First-principles data

Task: estimate the ωB97M-V/C-PCM//B3LYP-D4 result for the aqueous cleavage of the Si-N bond of SiF3-NHSiH3 (a cluster model of silicon nitride) by HF with H3O⁺ (3 further explicit waters, etchant at 1 mol/L, its parts already together, associative path) (remark: this method missed its lab check; the change with temperature is unreliable; rough, as its top isn't a saddle; ωB97M-V's Si-N barriers are far below those from measured etch rates).
Answer: log10 of the Eyring rate per bond in s⁻¹ (80 °C, 1 mol/L of preassociated etchant) 3.6

Q: What does LC-ωPBE-D3(BJ)/SMD//B3LYP-D4 give for the oxidation by aqueous HOCl of the Si–Si bond in silicon modeled as a SiH(SiH₃)₂–SiH₃ cluster (3 extra explicit waters, c(etchant) = 1 mol/L, oxidation in one step) (remark: this method missed its lab check; the change with temperature is unreliable)?
A: The log10 of the Eyring rate per bond in s⁻¹ (80 °C, 1 mol/L of etchant) is -7.0.

Task: estimate the ωB97M-V/C-PCM//B3LYP-D4 result for the cleavage of the Si–F bond in the SiH₂(SiH₃)–F cluster model of halogen-etched silicon by OH⁻ in aqueous solution (associative pathway, 3 additional explicit waters, etchant concentration 1 mol/L) (remark: this method missed its lab check; the change with temperature is unreliable; rough, as its top isn't a saddle).
Answer: log10 of the Eyring rate per bond in s⁻¹ (80 °C, 1 mol/L of etchant) 5.6

Task: estimate the LC-ωPBE-D3(BJ)/SMD//B3LYP-D4 result for the aqueous cleavage of the Sn-O bond of Sn(OH)3-OSn(OH)2CH3 (a cluster model of a tin-oxo resist) by acid hydrolysis with H3O⁺ (3 more waters included explicitly, 1 mol dm⁻³ etchant, proceeds by hydrolysis) (remark: this method missed its lab check; the change with temperature is unreliable; the metal has fewer neighbors than in many solids, so may react far more easily than its film; the metal may hold too few waters; ωB97M-V's barriers on metals are below measured ones; forms with a further bridge, which can be much lower, were left out).
Answer: log10 of the Eyring rate per bond in s⁻¹ (80 °C, 1 mol/L of etchant) 4.2 and log10 of the Eyring rate per bond in s⁻¹ (160 °C, 1 mol/L of etchant) 5.8